Calculations on Cd4Se5Zn (11-20) (space group R3m) (6.3 Å film) with HSE06 yield a surface energy of 0.33 J/m². With SG4, we obtain for AuGa (space group Pnma) a density of states within about 0.2 eV of the Fermi level of 0.232 states/eV per atom. Calculations on a (100)-cut slab of PtSeSn (about 9 Å thick, with Ge for the outermost Sn) with LDA yield an electron affinity of 5.05 eV. With r²SCAN, we obtain for a neutral hafnium-on-germanium antisite (Hf(Ge)) (site 1 of 2) in Ge2HfO8Sn (space group Imm2) (36-atom cell, from the pure elements) (remark: doubtful) a formation energy of -5.89 eV. Calculations on a (001) film of NdTeCl (about 8 Å thick, with S for the outermost Te) with LDA yield a largest spin moment on one atom of 3.530 μB. With vdW-DF3-opt2, we obtain for a platinum atom occupying a zirconium lattice site (Pt(Zr)) (4-fold site) in GeO8Zr3 (space group I-42m) (1 in 12) (remark: doubtful: it includes the strain energy of another functional's geometry) a substitution energy of 10.33 eV. Calculations on S8Sn3Zr (space group P3m1) with rVV10 yield an elastic constant C13 of 13.88 GPa, an elastic constant C33 of 35.54 GPa, an elastic constant C44 of 8.36 GPa and a Poisson's ratio (Hill average) of 0.264. Calculations on orthorhombic CaO3Zr (001) (8.3 Å film) with vdW-DF2 yield an electron affinity of 2.31 eV. Calculations on AgAuZr2 (100) (space group I4/mmm) (6.3 Å film) with r²SCAN yield a work function of 3.80 eV. With HSE06, we obtain for a palladium atom occupying an aluminum lattice site (Pd(Al)) in gahnite (Al2O4Zn) (1 in 8) a substitution energy of 7.62 eV. Calculations on ClKMoO5P (100) (space group P4/nmm) (9.7 Å film) with HSE06 yield an electron affinity of 3.92 eV. Calculations on GaGe2MgSr (100) (space group I-4m2) (4.3 Å film) with PBEsol yield a work function of 3.47 eV. Calculations on Ta5Te4 (space group I4/m) with LDA yield a calculated band gap of 0.00 eV. With r²SCAN, we obtain for the (100) surface of SrRu2SiP (space group I4mm) (4.1 Å film) a work function of 3.97 eV. Calculations on the (001) surface of TaNi4P2 (space group P42/mnm) (3.5 Å film) with GAM (remark: doubtful: it includes the strain energy of another functional's geometry) yield a surface energy of 2.08 J/m². Calculations on the (10-10) surface of Mg3La3Au2In (space group P-62m) (13.1 Å film) with MS-B86bl (remark: doubtful: it includes the strain energy of another functional's geometry) yield a surface energy of 0.97 J/m².